formula & case & theory & remark & bond distance R(W–O) [Å] & W-Cl bond length (min) [Å] & longest W-Cl bond distance [Å] & length of the shortest bond from tungsten to surface iridium [Å] & W-Ir bond length to surface (max) [Å] & perpendicular height above the outermost heavy atom of the adsorbate-free substrate [Å] \\
\hline
clean (111) surface of iridium & W atom (bonded to O and 4 Cl, and to 2 Ir of the surface) of intact adsorbed WOCl4, surface coverage 0.98 nm⁻² & r2SCAN+rVV10 & partly dissociated, with a bond stretched by over 18%; at best metastable, as a reacted form is lower & 1.77 & 2.29 & 2.78 & 2.50 & 2.86 & 2.2 \\